1. Co$_3$Ni$_4$Pt (P4/mmm), (101) surface: r²SCAN work function 4.66 eV
2. ScTaN$_2$ (P6$_3$/mmc), (10$\bar{1}$1) surface: r²SCAN work function 3.45 eV
3. TaNiB (Cmcm), (010) surface, spin-unpolarized: r²SCAN work function 5.06 eV
4. RuRe$_2$O$_6$ (Pbcn), (011) surface: r²SCAN work function 5.05 eV
5. Sc$_3$Co$_4$Pd$_2$In$_2$Sn (Immm), (132) surface: r2SCAN+rVV10 work function 4.18 eV
6. TiMoN$_2$ (P6$_3$/mmc), (10$\bar{1}$1) surface: r²SCAN work function 2.90 eV
7. ThHf$_2$Fe$_9$ (R$\bar{3}$m), (01$\bar{1}$2) surface: r²SCAN work function 4.03 eV
8. TiP-type HfAs (P6$_3$/mmc), (10$\bar{1}$0) surface: r²SCAN work function 4.08 eV
9. AuAs3 (I-42d), (110) surface: r2SCAN+rVV10 work function 5.06 eV
10. thallium nickelate (Pnma), (001) surface: r²SCAN work function 6.08 eV
11. TaRu3B (Pm-3m), (111) surface: r²SCAN work function 5.23 eV
12. Zr$_3$Os$_3$Si$_2$B (P$\bar{6}$2m), (20$\bar{2}$1) surface: r²SCAN work function 4.26 eV